Q: What does GGA-PBEsol give for tetragonal SmAsO4 (I41/a) (-1.2% strain applied along the [100] axis)?
A: The net spin moment is 0.8 μB per atom.

Q: What does PBE+U give for La3Fe5HfO14 (P321)?
A: The net spin moment is 0.2 μB per atom.

Task: estimate the r²SCAN result for orthorhombic MnReO5 (Pnma).
Answer: net spin moment 0.0 μB per atom

Task: estimate the DFT-LDA result for orthorhombic IrMn (Cmmm) (remark: not the ground state).
Answer: net spin moment 1.8 μB per atom

Q: What does GGA-PBE give for tetragonal Sr2CeWS6 (P4/mmm) (remark: doubtful)?
A: The net spin moment is 0.0 μB per atom.

Task: estimate the HSE result for MgCr4Te8 (R-3m).
Answer: net spin moment 0.9 μB per atom

Task: estimate the revTPSS result for tetragonal Mn5Co4Pt (P4/mmm).
Answer: net spin moment 2.1 μB per atom

Task: estimate the GGA-PBEsol result for orthorhombic MnSe (Cmc21).
Answer: net spin moment 0.0 μB per atom